Simulation summary

[DFT (LDA)] Al-doped monoclinic ZrO₂ (P21/c) with 12.5% of the cation sites substituted, charge-compensating vacancies on 3.12% of the O sites and the dopants clustered on neighbouring sites, σ = 0, Zr₂₈Al₄O₆₂ supercell (remark: not checked against measurements): shortest edge of the pseudocubic cell = 5.058 Å, middle edge of the pseudocubic cell = 5.110 Å, longest edge of the pseudocubic cell = 5.226 Å
[DFT-PBEsol] P42/nmc tetragonal ZrO₂, Ga on 12.5% of cation sites, compensating O vacancies on 3.12% of O sites, Zr₂₈Ga₄O₆₂ SQS supercell, one configuration, matched to the polar phase's (111) plane at 0% biaxial strain, own lowest-energy orientation (remark: not checked against measurements; the tetragonal cell is distorted, and is tetragonal only on average): shortest edge of the pseudocubic cell = 5.061 Å, middle edge of the pseudocubic cell = 5.090 Å, longest edge of the pseudocubic cell = 5.175 Å
[DFT (LDA)] ZrO₂ + 12.5 at.% Ti (cation basis), orthorhombic Pbca, antipolar, Zr₂₈Ti₄O₆₄ SQS supercell, one configuration, matched to the polar phase's (001) plane at -2% biaxial strain, own lowest-energy orientation (remark: not checked against measurements): shortest edge of the pseudocubic cell = 4.872 Å, middle edge of the pseudocubic cell = 5.082 Å, longest edge of the pseudocubic cell = 5.177 Å
[DFT-PBEsol] tetragonal HfO₂:Si,Ti (P42/nmc, 6.25% Si and 6.25% Ti relative to all cations), unstressed, disorder represented by a single Hf₂₈Si₂Ti₂O₆₄ quasirandom cell (remark: not checked against measurements; the tetragonal cell is distorted, and is tetragonal only on average): shortest edge of the pseudocubic cell = 5.004 Å, middle edge of the pseudocubic cell = 5.015 Å, longest edge of the pseudocubic cell = 5.218 Å
[DFT (r2SCAN)] orthorhombic antipolar Hf₀.₅Zr₀.₅O₂ (space group No. 61, Pbca) containing calcium on 6.25% of its cation sites and charge-balancing oxygen vacancies on 3.12% of its O sites, Hf₁₅Zr₁₅Ca₂O₆₂ SQS supercell, one configuration, matched to the polar phase's (001) plane at 0% biaxial strain, own lowest-energy orientation (remark: not checked against measurements): shortest edge of the pseudocubic cell = 5.056 Å, middle edge of the pseudocubic cell = 5.107 Å, longest edge of the pseudocubic cell = 5.272 Å
[DFT (LDA)] orthorhombic antipolar HfO₂ (space group No. 61, Pbca) containing indium on 6.25% of its cation sites and charge-balancing oxygen vacancies on 1.56% of its O sites, Hf₃₀In₂O₆₃ SQS supercell, one configuration, matched to the polar phase's (111) plane at +2% biaxial strain, own lowest-energy orientation (remark: not checked against measurements): shortest edge of the pseudocubic cell = 5.019 Å, middle edge of the pseudocubic cell = 5.037 Å, longest edge of the pseudocubic cell = 5.222 Å
[DFT (LDA)] monoclinic (P21/c) Hf₀.₅Zr₀.₅O₂ with Sc on 3.12% of cation sites and F on 1.56% of anion sites, unstressed, disorder represented by a single Zr₁₆Hf₁₅ScO₆₃F quasirandom cell (remark: not checked against measurements): shortest edge of the pseudocubic cell = 5.070 Å, middle edge of the pseudocubic cell = 5.156 Å, longest edge of the pseudocubic cell = 5.232 Å
[r2SCAN+rVV10] antipolar Pbca polymorph of HfO₂ containing 6.25% gadolinium in its cation sublattice and 3.12% fluorine in its anion sublattice, unstressed, disorder represented by a single Hf₃₀Gd₂O₆₂F₂ quasirandom cell (remark: not checked against measurements): shortest edge of the pseudocubic cell = 5.016 Å, middle edge of the pseudocubic cell = 5.079 Å, longest edge of the pseudocubic cell = 5.242 Å